First-principles data

Compound  Symmetry  System  Functional  Remark  Result
Ir3RhCo4  R3m  (11-20) surface, 5.3 Å film  r²SCAN  -  net spin moment 1.17 μB per atom
ordered W0.5Mo0.5  P4/nmm  neutral H at an interstitial site, 32 atoms/cell  LDA  -  DOS within ~0.4 eV of EF 0.610 states/eV per atom
SnGa3Zn4La2  P-4m2  neutral B at an interstitial site, 30 atoms/cell  LDA  -  DOS within ~0.4 eV of EF 0.329 states/eV per atom
Al2TiSr3O9  P-3m1  neutral Sr-site vacancy (site 1 of 2), 45-atom host supercell, chemical potentials taken from the elemental phases  HSE06  doubtful: it includes the strain energy of another functional's geometry  ΔEf 10.95 eV
GaMg2  P31c  Si atom occupying a Ga lattice site (9-fold site), 1 of 18 replaced  GGA-PBEsol  doubtful: the cells may differ in a second way, such as a distortion that only some of them made, so their differences needn't come from the stated change  DOS within ~0.4 eV of EF 0.333 states/eV per atom
Nb6CP2 (110)  C2/m  12.7 Å thick layer  SevenNet-l3i5 (machine-learned potential)  -  γ_surf 2.45 J/m²
BeCd4SSe4  R3m  neutral H interstitial, 40-atom cell, from the pure elements  LDA  doubtful: it includes the strain energy of another functional's geometry  ΔEf 1.33 eV
Sc6CN2 (100)  C2/m  20.6 Å thick layer  r²SCAN  -  DOS within ~0.2 eV of EF 0.636 states/eV per atom